Calculated properties

Al4 As5 Ga1 In3 Sb3 [Pm, #6]; PBEsol; energy of mixing from In3GaAl4Sb8 and In3GaAl4As8 in the Pm structure: 19.26 meV/atom